tetragonal BiOBr (P4/nmm), -4.5% biaxial strain in the (001) plane, other dimensions held / r2SCAN+D3(BJ) / effective mass of electrons: 0.37 m_e